Computed values

Compound  Case  Theory  Remark  ΔE of dissociation at 0 K [eV]
the gas-phase dissociation CF3I⁺ → CF2I + F⁺  -  ωB97M-V//ωB97X-D3(BJ)  not checked against measurements  12.46
F loss from InFI$_2$⁺ to give InI$_2$⁺ in the gas phase  -  ωB97M-V//ωB97X-D3(BJ)  not checked against measurements  2.08
the gas-phase dissociation AlH2(nPr)⁻ → AlH(nPr)⁻ + H  -  ωB97M-V//ωB97X-D3(BJ)  not checked against measurements  2.73
gas-phase dissociation InF3(py)⁺ (in loosely held pieces) → InF3⁺ + pyridine  py: pyridine  ωB97M-V//ωB97X-D3(BJ)  not checked against measurements  4.11
the gas-phase dissociation BMe(OH)2⁺ → BMe(OH) + OH⁺  -  ωB97M-V//ωB97X-D3(BJ)  not checked against measurements  8.82
gas-phase dissociation GaMePh⁻ → GaPh + CH3⁻  -  ωB97M-V//ωB97X-D3(BJ)  not checked against measurements  2.60
reaction YO⁻(g) → Y(g) + O⁻(g)  -  ωB97M-V//ωB97X-D3(BJ)  not checked against measurements; an atom's spin-orbit lowering may be too small  6.76
fragmentation pathway [GeF$_3$Cl]⁺ → GeF$_3$ + [Cl]⁺ (gas phase)  -  ωB97M-V//ωB97X-D3(BJ)  not checked against measurements  4.28
the gas-phase dissociation LuF⁺ → Lu⁺ + F  -  ωB97M-V//ωB97X-D3(BJ)  not checked against measurements  5.33
TaF$_4$(C$_2$H$_4$)⁻ formation by gas-phase elimination of atomic F from TaF$_5$(C$_2$H$_4$)⁻  -  ωB97M-V//ωB97X-D3(BJ)  not checked against measurements  4.73
the gas-phase dissociation POCl3⁻ → PCl3 + O⁻  -  ωB97M-V//ωB97X-D3(BJ)  not checked against measurements  5.33
FeOBr⁻(g) → FeBr(g) + O⁻(g)  -  ωB97M-V//ωB97X-D3(BJ)  not checked against measurements; unsure, as CCSD(T) disagrees; a ground state's spin is unsure  5.79
gas-phase dissociation Si(OH)(OMe)3⁺ → Si(OH)(OMe)2⁺ + OCH3  -  ωB97M-V//ωB97X-D3(BJ)  not checked against measurements  1.80
the gas-phase dissociation TeMe(SMe)⁺ → Te(SMe)⁺ + CH3  -  ωB97M-V//ωB97X-D3(BJ)  not checked against measurements; a ground state's spin is unsure  2.69
BBr$_3$(CO)⁺ → CO⁺ + BBr$_3$ (gas phase)  -  ωB97M-V//ωB97X-D3(BJ)  not checked against measurements  4.41
gas-phase dissociation ZnCl(hfac)⁻ → Zn(hfac)⁻ + Cl  hfac: hexafluoroacetylacetonato  ωB97M-V//ωB97X-D3(BJ)  not checked against measurements  4.29
gas-phase dissociation Ti(SiH3)(OMe)3⁺ (rearranged) → Ti(OMe)3⁺ + SiH3  -  ωB97M-V//ωB97X-D3(BJ)  not checked against measurements  2.60
gas-phase dissociation TeH(NEtMe)⁻ (in loosely held pieces) → Te(NEtMe) + H⁻  -  ωB97M-V//ωB97X-D3(BJ)  not checked against measurements  2.45
anion fragmentation (SiCl$_2$(NiPr$_2$)⁻ → SiCl$_2$ + NiPr$_2$⁻, gas phase)  -  ωB97M-V//ωB97X-D3(BJ)  not checked against measurements  3.73
GeHF⁻ formation by gas-phase elimination of atomic Cl from GeHFCl⁻  -  ωB97M-V//ωB97X-D3(BJ)  not checked against measurements  4.50
gas-phase dissociation Zr(MeCp)2Me⁺ → Zr(MeCp)2⁺ + CH3  -  ωB97M-V//ωB97X-D3(BJ)  not checked against measurements  2.47
gas-phase dissociation SiEtF3⁻ → SiF3 + C2H5⁻  -  ωB97M-V//ωB97X-D3(BJ)  not checked against measurements; the ion is at best metastable; a dipole-bound anion wouldn't show in this basis  3.55
CoCl$_2$⁻ + C$_2$H$_4$ dissociation channel of gas-phase CoCl$_2$(C$_2$H$_4$)⁻  -  ωB97M-V//ωB97X-D3(BJ)  not checked against measurements  0.49
the gas-phase dissociation BFBr2⁻ → BFBr⁻ + Br  -  ωB97M-V//ωB97X-D3(BJ)  not checked against measurements  2.97